Calculated properties

Formula & Space group & Case & Theory & Remark & Result \\
\hline
SnCu₂Ti & I4/mmm, #139 & - & DFT-PBEsol & - & density of states N(E) averaged over approximately EF ± 0.2 eV 0.742 states/eV per atom; average electron speed at the Fermi level 3.559 10⁵ m/s; G_VRH 25.27 GPa; Hill Young's modulus EH 70.96 GPa; elastic constant C11 203.0 GPa; elastic constant C12 80.68 GPa \\
B19 PtV & - & +4.5% uniaxial strain along [001], other dimensions held & LAK & - & density of states N(E) averaged over approximately EF ± 0.2 eV 1.092 states/eV per atom; average electron speed at the Fermi level 3.034 10⁵ m/s; elastic strain energy 30.55 meV/atom; uniaxial stress σ (positive in tension) 14.09 GPa \\
Cd4HgS4Te & Imm2 & -2% biaxial strain in the (001) plane & Stillinger-Weber (force field) & - & volume per atom 26.0 Å³ per atom \\
RbMgAsCl6 & P312 & - & PET-OMAD-S (machine-learned potential) & - & elastic constant C44 6.94 GPa; Hill-averaged Poisson ratio 0.308; longitudinal acoustic velocity (polycrystalline average) 3.314 km/s; polycrystalline transverse sound velocity 1.745 km/s; Debye temperature ΘD from the average sound velocity 188.2 K \\
CdBeGe₂Sb₄ & I4̄, #82 & - & r2SCAN+SOC & - & volume per atom 28.4 Å³ per atom \\
ScNaSe₂ & R3m, #160 & - & DFT-PBEsol & - & relative permittivity εr (electronic contribution, averaged over directions) 7.411; static refractive index n(0) averaged over directions 2.722 \\
LaMg6Al2 & P4/mmm & - & revTPSS & - & E_form -0.13 eV per atom \\
Eu4Pt & P2/m & - & DFT-HSE06 & - & E_form -0.48 eV per atom \\
TlCdInBr6 & P312 & - & DD-r2SCANH & - & calculated Eg 4.66 eV \\
Mg2CuAu4 & I4/mmm & - & r2SCAN+rVV10 & doubtful & density of states N(E) averaged over approximately EF ± 0.2 eV 0.324 states/eV per atom \\
Sn2GeSi5 & P3m1 & -1.6% biaxial strain in the (0001) plane & HISS+SOC & doubtful & calculated Eg 0.34 eV \\
AgTi4 & I4/mmm & on the lattice of AgAl4 & DFT-HSE06 & without LO-TO splitting & highest Γ-point phonon frequency 281 cm⁻¹ \\
diiron silicide (Fe₂Si) & P3̄m1, #164 & -0.5% biaxial strain in the (0001) plane & DFT (LDA) & - & volume per atom 10.1 Å³ per atom \\
Ir₂TaSc & Cmmm, #65 & - & optB88-vdW & - & volume per atom 16.5 Å³ per atom \\
Ag2GeTeO6 & R3 & on the lattice of Ag2SiTeO6 & DFT-HSE06 & - & minimum optical phonon frequency ω_min at the Γ point (imaginary modes negative) 78.78 cm⁻¹ \\
ordered In₀.₅Ga₀.₅S & Pmn2₁, #31 & -1.6% uniaxial strain along [010] & DFT-HSE06 & - & calculated Eg 2.91 eV \\